First-principles data

ordered Ga0.5Al0.5N (Pna21, #33), (120)-oriented surface; r2SCAN; surface energy 2.13 J/m2
Li2Cd5O5 (C2/m), (31-1) surface; r2SCAN; surface energy 0.64 J/m2
Cs2Ga6Ge3Te14 (P-3m1, #164), (11-21)-oriented surface; r2SCAN+rVV10; surface energy 0.40 J/m2
TiIr3Al2 (P-3m1), (11-20) surface; r2SCAN; surface energy 1.70 J/m2
La2PdSe3 (Pnma, #62), (100)-oriented surface; r2SCAN+rVV10; surface energy 0.78 J/m2
LiCaP (Pnma), (100) surface; r2SCAN; surface energy 0.95 J/m2
As2BeK4 (R-3m, #166), (0001)-oriented surface; r2SCAN; surface energy 0.18 J/m2
perovskite LaO3Y, (001)-oriented surface; r2SCAN; surface energy 1.17 J/m2
WF6 (Pnma), (011) surface; r2SCAN+rVV10; surface energy 0.13 J/m2
ScTe8Zr4 (R-3m, #166), (01-15)-oriented surface; r2SCAN; surface energy 0.38 J/m2
GaHfZn (P-6m2, #187), (21-30)-oriented surface; PBEsol; surface energy 1.76 J/m2
Cd2SnSe4 (I-4), (001) surface; r2SCAN+rVV10; surface energy 0.54 J/m2
Fe13Rh3 (P4/mmm, #123), (112)-oriented surface; r2SCAN; surface energy 2.56 J/m2
CsLiS2Zn (I-4m2, #119), (103)-oriented surface; r2SCAN+rVV10; surface energy 0.49 J/m2
CO2Sc3 (Immm, #71), (010)-oriented surface; r2SCAN; surface energy 1.35 J/m2
Al2GeTe (I-42d, #122), (102)-oriented surface; r2SCAN; surface energy 0.72 J/m2
P2Se2Te (C2/m, #12), (100)-oriented surface; r2SCAN+rVV10; surface energy 0.21 J/m2
Ba2In2Se5 (Pbca, #61), (101)-oriented surface; r2SCAN (remark: perhaps lowered by a distortion); surface energy 0.49 J/m2
Mg3MnNi8 (R3m, #160), (11-26)-oriented surface; r2SCAN; surface energy 1.86 J/m2
tetragonal CaO3Ti perovskite, (100)-oriented surface; r2SCAN; surface energy 1.16 J/m2
half-Heusler CuMgSb, (210)-oriented surface; r2SCAN; surface energy 0.88 J/m2
InSe (I4/mmm, #139), (211)-oriented surface; r2SCAN+rVV10; surface energy 0.39 J/m2
InTh3 (Pm-3m, #221), (111)-oriented surface; r2SCAN+rVV10; surface energy 1.33 J/m2
Hf5N2 (R-3m), (10-17) surface; r2SCAN; surface energy 1.78 J/m2